Computed values

[r2SCAN+rVV10] rhombohedral silver antimony telluride: magnetic moment = 0.00 μB per atom
[r2SCAN meta-GGA] Co₆SiY₁₂ [#204]: magnetic moment = 0.03 μB per atom
[r2SCAN+rVV10] Y6In3O2 [I4/mmm]: magnetic moment = 0.00 μB per atom
[r2SCAN meta-GGA] Hf₄₈InMg₁₅N₁₆ [#42]: magnetic moment = 0.00 μB per atom
[r2SCAN meta-GGA] CuO₄Rh₂ [#141]: magnetic moment = 0.14 μB per atom
[r2SCAN meta-GGA] Si₃Sr₄Zn [#25]: magnetic moment = 0.00 μB per atom
[r2SCAN+rVV10] Ac₆IrO₁₂ [#148] (remark: the magnetic order is undecided): magnetic moment = 0.16 μB per atom
[r2SCAN meta-GGA] AgInAl4Se8 [F-43m]: magnetic moment = 0.00 μB per atom
[r2SCAN meta-GGA] CaLaNi₁₇ [#160]: magnetic moment = 0.50 μB per atom
[HSE06+D3] Hg2Al(BC4N4)3(CN)4 [P3m1]: magnetic moment = 0.00 μB per atom
[r2SCAN meta-GGA] Pd₂RuTa [#139]: magnetic moment = 0.21 μB per atom
[HSE06 hybrid DFT] hexagonal gadolinium indate (remark: the magnetic order is undecided): magnetic moment = 0.47 μB per atom
[r2SCAN meta-GGA] ZrReSi [P-62m]: magnetic moment = 0.00 μB per atom
[r2SCANh] CaO₂₄Pb₇Ti₄Zr₄ [#42]: magnetic moment = 0.00 μB per atom
[r2SCAN+D4] beta-gallium(II) sulfide [#194]: magnetic moment = 0.00 μB per atom
[rev-vdW-DF2] AsInSe₃ [#36]: magnetic moment = 0.00 μB per atom
[r2SCAN meta-GGA] BiGe₁₆O₄₈Sr₁₅ [#107]: magnetic moment = 0.00 μB per atom
[r2SCAN meta-GGA] β-gallium oxyhydroxide: magnetic moment = 0.00 μB per atom
[r2SCAN+rVV10] Ga₂Nb₃ [#127]: magnetic moment = 0.00 μB per atom
[r2SCAN meta-GGA] beta-indium monoselenide: magnetic moment = 0.00 μB per atom
[r2SCANh] Ga35AlN36 [P3m1]: magnetic moment = 0.00 μB per atom
[r2SCAN meta-GGA] N₃NbTh [#63]: magnetic moment = 0.00 μB per atom
[r2SCAN+rVV10] Sn₃Y₅ [#193] (remark: the magnetic order is undecided): magnetic moment = 0.03 μB per atom
[GGA-PBEsol] Ag₃Pd₆Te [#11]: magnetic moment = 0.00 μB per atom
[r2SCAN meta-GGA] Mo₁₆PdW₁₅ [#216]: magnetic moment = 0.00 μB per atom
[r2SCAN+rVV10] Ca₂K₂O₇Si₂ [#12]: magnetic moment = 0.00 μB per atom
[r2SCAN+rVV10] thallic sulfide (Tl₂S₃) [#166]: magnetic moment = 0.00 μB per atom
[r2SCAN meta-GGA] AcIr₆Si₄ [#187]: magnetic moment = 0.00 μB per atom
[r2SCAN meta-GGA] TmRuZn [Imma] (remark: 4f moments left out): magnetic moment = 0.16 μB per atom
[HSE06+D3] O₈SeTe₃ [#2]: magnetic moment = 0.00 μB per atom
[r2SCAN meta-GGA] Cu6TiMoSe8 [P-42m]: magnetic moment = 0.00 μB per atom
[optB86b-vdW] F₃₂Ge₇Sn [#217]: magnetic moment = 0.00 μB per atom